Calculated properties

Q: What does r²SCAN+rVV10 give for HCl-treated TiO2 anatase (001) (bare before treatment, 10.9 HCl/nm² adsorbed) (A = 1.28 nm² per surface cell) (remark: a rebuilt layer, which a real surface needn't reach; from a provisional projection; the starting surface has a lower form)?
A: The mean ICOHP of the intact back bonds to Ti before the modification (surface O bonded to 1 H of the added atoms) is -4.83 eV and the mean ICOHP of the intact back bonds to Ti after the modification (surface O bonded to 1 H of the added atoms) is -3.68 eV.